Simulation summary

## VSb3N5 (Cm)
r²SCAN results
mass density: 5.744 g/cm^3
mean nearest-neighbour distance: 1.984 Å
a: 12.21 Å
b lattice parameter: 3.415 Å
c: 8.748 Å
conventional unit cell angle β: 129.5 deg